{"compound": "tetragonal Ti2Bi", "space_group": "#139", "system": "under 6 GPa pressure", "method": "PBEsol", "density of states N(E) averaged over approximately E_F ± 0.2 eV [states/eV per atom]": 1.109}
{"compound": "monoclinic Au5In", "space_group": "#10", "method": "PBEsol", "bulk modulus [GPa]": 152}